Calculated properties

- clean m-HfO₂(-111), reaction SiH3(NSi2H6) → SiH3* + NSi2H6* (dissociative adsorption), 1.31 nm² cell: r2SCAN+rVV10 Si-O distance at the transition state (a bond that the reaction forms) 1.78 Å, N-Hf distance at the transition state (a bond that the reaction forms) 2.25 Å, Si-N distance at the transition state (a bond that the reaction breaks) 1.98 Å
- adsorbate-free α-quartz SiO₂(0001) slab capped by siloxane linkages, reaction SiH(NMe2)3 → SiH(NMe2)2* + NMe2* (dissociative adsorption), 1.44 nm² cell: r2SCAN+rVV10 Si-O distance at the transition state (a bond that the reaction forms) 1.71 Å, N-Si distance at the transition state (a bond that the reaction forms) 1.72 Å, Si-N distance at the transition state (a bond that the reaction breaks) 3.89 Å, O-Si distance at the transition state (a bond that the reaction breaks) 2.61 Å